1. Yb(110)/BaO(100) Schottky contact, lattice match 2: r2SCAN+rVV10 with HSE06 band edges (remark: this method failed a lab check: a barrier's change between two metals on one substrate) electron barrier -0.0119 eV, hole barrier 3.24 eV
2. Ta(110) on Hf-ended SrHfO3(101) (orthorhombic perovskite structure): r2SCAN+rVV10 with HSE06 band edges electron barrier 1.91 eV
3. TiSi<sub>2</sub>(010) [Cmcm]/SrCaSn(100) Schottky contact: r2SCAN+rVV10 with HSE06 band edges (remark: this method failed a lab check: a barrier's change between two metals on one substrate) electron barrier 0.368 eV, hole barrier 0.251 eV
4. Nb(100)/ML GaSe contact: r2SCAN+rVV10 with HSE06 band edges (remark: the sheet didn't stay whole; this method failed a lab check: a barrier's change between two contacts, against spectra) electron barrier 1.72 eV, hole barrier 1.27 eV
5. Ti<sub>2</sub>InN(10-10)/Te(10-10) Schottky contact: r2SCAN+rVV10 with HSE06 band edges (remark: this method failed a lab check: a barrier's change between two metals on one substrate) electron barrier 0.452 eV, hole barrier -0.0404 eV
6. NiAs/Ga<sub>2</sub>AsSb(110) stack: r2SCAN with HSE06 band edges (remark: this method failed a lab check: a barrier's change between two contacts on one III–V crystal; this method failed a lab check: a barrier's change between two nitrides or other such compounds on Si or Ge) electron barrier 0.164 eV, hole barrier 0.247 eV
7. HoHg(111)/Se(10-10) Schottky contact: r2SCAN+rVV10 with HSE06 band edges (remark: this method failed a lab check: a barrier's change between two metals on one substrate; 4f levels left out) electron barrier 0.430 eV, hole barrier 1.15 eV
8. Al(111)/CaMnO<sub>3</sub>(100) Schottky contact: r2SCAN+rVV10 with HSE06 band edges (remark: this method failed a lab check: a barrier's change between two metals on one substrate) electron barrier -0.457 eV, hole barrier 2.37 eV
9. Pd<sub>3</sub>Te<sub>2</sub>(110)/BaMg<sub>2</sub>Sb<sub>2</sub>(0001) Schottky contact: r2SCAN+rVV10 with HSE06 band edges (remark: this method failed a lab check: a barrier's change between two metals on one substrate) electron barrier 0.624 eV, hole barrier 0.542 eV
10. Sr/SiGe(100) stack: r2SCAN with HSE06 band edges electron barrier 0.597 eV, hole barrier 0.437 eV
11. Fm-3m Au(111) on Pnma YAlO3(110), fit 3: r2SCAN+rVV10 with HSE06 band edges (remark: this method failed a lab check: a barrier's change between two metals on one substrate) electron barrier 4.02 eV, hole barrier 3.34 eV
12. Cu(100)/Hf<sub>2</sub>N<sub>2</sub>S(01-11) Schottky contact: r2SCAN+rVV10 with HSE06 band edges (remark: this method failed a lab check: a barrier's change between two metals on one substrate) electron barrier 0.259 eV, hole barrier 1.49 eV